Calculated properties

Q: What does r2SCAN+rVV10 give for HfCl4 adsorbed on a full inhibitor layer of HCOOH (bound by HCOOH + OH* → CHO2* + H2O; 6.7 per nm²) on amorphous HfO$_2$ with 6.7 OH per 100 Å² of surface (1.19 nm² cell) (remark: one patch of a glass that a learned potential made)?
A: The Q$_{Bader}$(adsorbate) is -0.05 e.

Q: What does LDA give for polar orthorhombic (Pca21) Hf0.5Zr0.5O2 with Ga on 18.8% of the cation sites and compensating vacancies on 4.69% of the O sites (stress-free, one quasi-random Hf13Zr13Ga6O61 cell, uniform polarization reversal with oxygen crossing the cation planes, through Pbcm) (remark: not checked against measurements)?
A: The switching barrier E$_b$ is 144.6 meV per formula unit, the ΔE between final and initial polarization states, E$_{final}$ − E$_{initial}$, with dopants kept on their original sites is 2.1 meV per formula unit and the P$_s$ = ΔP/2 along the c axis is 85.7 μC/cm².

Q: What does RPBE//r2SCAN+rVV10 give for the reaction GaCl3(g) → GaCl2* + Cl* (dissociative adsorption; GaCl2 goes to the Ge atom and Cl to the Si atom) at neighbouring atoms of two dimers in one row (bare Si and bare Ge) on otherwise hydrogen-terminated Si(001) 2x1 surface (2.36 nm² cell) (remark: not checked against measurements)?
A: The overall reaction energy, from the separated reactants to the product is -2.08 eV.

Task: estimate the PBEsol result for an ordered substitutional alloy with Pb occupying 1/16 of the Si sites in silicon (Fd$\bar{3}$m, cubic) (neutral Si15Pb cell of symmetry F-43m, in tension along [111], other stresses relaxed).
Answer: true stress at 1% tensile strain 1.56 GPa, true stress at 2.5% tensile strain 3.82 GPa, true stress at 5% tensile strain 7.39 GPa, true stress at 7.5% tensile strain 10.6 GPa, true stress at 10% tensile strain 13.4 GPa and true stress at 12.5% tensile strain 15.4 GPa

Task: estimate the r2SCAN + spin-orbit coupling result for orthorhombic barium metal (Cmcm, orthorhombic) (r2SCAN structure, axes a < c < b) (remark: the structure isn't fully relaxed; the lattice has imaginary phonons at 295 K in one or more functionals).
Answer: Sharvin conductance per unit area through the (001) plane 0.217 ×10¹⁵ S/m², Sharvin conductance per unit area through the (100) plane 0.219 ×10¹⁵ S/m², Sharvin conductance per unit area through the (010) plane 0.210 ×10¹⁵ S/m², Sharvin conductance per unit area through the (110) plane 0.219 ×10¹⁵ S/m², Sharvin conductance per unit area through the (101) plane 0.230 ×10¹⁵ S/m² and Sharvin conductance per unit area through the (011) plane 0.227 ×10¹⁵ S/m²

Task: estimate the rev-vdW-DF2 result for SiN* dissociation to N* and Si* on the Al-terminated Al$_3$Ti(110) surface (remark: not checked against measurements).
Answer: reaction energy E$_{rxn}$, non-interacting separate adsorbates 0.03 eV

Q: What does scalar-relativistic r2SCAN give for an isolated neutral Cr–La atom pair (lowest electronic state found, relative to the separate atoms) (remark: not checked against measurements)?
A: The interatomic potential energy U(r) at r = 0.7 Å is 634.5 eV, the interatomic potential energy U(r) at r = 0.8 Å is 388.7 eV and the interatomic potential energy U(r) at r = 0.9 Å is 235.8 eV.

Task: estimate the r2SCAN result for an interstitial O atom (O$_{i}$) in hexagonal tantalum mononitride (P$\bar{6}$2m, hexagonal) (most stable site, O next to 4 Ta and 6 N) (remark: rough, from a coarse k-mesh).
Answer: relaxation volume ΔV$_{rel}$ 5.4 Å³

Task: estimate the r2SCAN result for a Zn atom (bonded to 4 O; 3.00 Å from the defect) at an O vacancy (charge 0; the missing O was bonded to 3 In; nearest metals In at 1.8 Å, In at 1.9 Å, In at 2.7 Å, Zn at 3.0 Å and Zn at 3.3 Å) in amorphous indium-zinc oxide (1:1 In:Zn) (remark: not checked against measurements; a learned potential made the glass; with the core hole its sign may differ).
Answer: initial-state zinc 1s core-electron binding energy minus its mean value in the film without defects 0.28 eV and defect-induced initial-state shift in the Zn 1s binding energy of the same atom 0.02 eV

Task: estimate the harmonic transition-state theory on RPBE//rev-vdW-DF2 result for the reaction AlH2Cl* → AlHCl* + H* on Ir(111).
Answer: log10 γ at 300 °C, γ = reaction probability per gas-surface collision 0.0

Task: estimate the HSE06 on r2SCAN geometries result for an In atom (neighbours O at 2.08, 2.11, 2.21, 2.25, 2.42 and 2.46 Å; nearest metal Ga at 3.18 Å; 5.35 Å from the defect) at an O vacancy (charge +1; the missing O was bonded to 2 In, 1 Ga and 1 Zn; nearest metals Zn at 1.8 Å, In at 2.0 Å, Ga at 2.1 Å, In at 3.1 Å and Ga at 3.6 Å) in non-crystalline InGaZnO$_4$ formed by cooling at 3 kelvin per picosecond (remark: a learned potential made the glass; it may ionize in a larger cell; this form is never the stable one in HSE06).
Answer: s-orbital spin population in the atom's PAW sphere 0.003 electrons, p-orbital spin population in the atom's PAW sphere 0.001 electrons and d-projected spin population within the atomic PAW sphere 0.000 electrons

Task: estimate the PBEsol result for Cu self-diffusion along the Σ17 (410)[001] symmetric tilt grain boundary in fcc Cu (remark: the same calculation in r2SCAN missed its lab check).
Answer: Cu vacancy formation energy 0.45 eV and energy required to form a Cu self-interstitial 0.27 eV

Task: estimate the HISS result for a Pt substitutional on Si (Pt$_{Si}$) in α-quartz silicon dioxide (P3$_2$21, trigonal) (net spin 1 μB at charge +1 and 2 μB at charge 0) (remark: the spin is unsure).
Answer: generalized coordinate change ΔQ, charge states +1/0 3.92 amu^½ Å and maximum ionic displacement between the +1 and 0 charge states 0.33 Å

Q: What does HSE06 + a hydrogenic model with r2SCAN's band mass give for Sn on Ga's site in zinc-blende GaAs (F-43m) (remark: spin-orbit coupling matters here, and is left out; this method missed its lab check)?
A: The (+/0) level relative to the valence band maximum is 1.36 eV and the donor ionization energy (+/0) is 0.00 eV.
Experiment gives GaAs (F-43m) a defect level below the conduction band of 0.006 eV (for Sn, simple donor). Experiment gives GaAs (zincblende, F-43m) a defect level below the conduction band of 0.006 eV (for Sn, donor).

Task: estimate the r2SCAN + Boltzmann transport with a constant relaxation time result for Hf2PbC (P63/mmc) (r2SCAN structure) (remark: this method missed its lab check on Hall coefficients for a constant mean free path; so anisotropic that a polycrystal's value can lie far from the mean).
Answer: ordinary Hall coefficient for B ∥ a and ω$_{cτ}$ ≪ 1 at 295 K (R$_H$ < 0 for electrons) -4.48 ×10⁻¹⁰ m³/C, ordinary weak-field Hall coefficient at 295 K with the field along the c axis (negative for electron-like carriers) -1.18 ×10⁻¹⁰ m³/C and low-field ordinary Hall constant at 295 K, averaged over field directions (positive if hole-like) -3.38 ×10⁻¹⁰ m³/C

Q: What does RPBE on r2SCAN+rVV10 geometries give for single tungsten atom on free-standing graphene with a divacancy whose 4 rim carbons each carry one H (remark: not checked against measurements; a trap on the path costs more to leave; assumes that the spin changes freely)?
A: The through-plane migration barrier across the sheet from the landing site is 0.87 eV.